Calculations on cubic ZnS (F-43m) doped with Br on 6.25% of the S sites (1.6×10²¹ cm⁻³) (periodic neutral impurities, r2SCAN lattice of the undoped host, spin-orbit coupling neglected) with DFT-r2SCAN (remark: the same calculation in HSE06 missed its lab check; the sampled k-points may miss some valleys) yield an electron effective mass from the plasma frequency of 0.495 mₑ and an unscreened plasma energy ħω_p of 2.11 eV.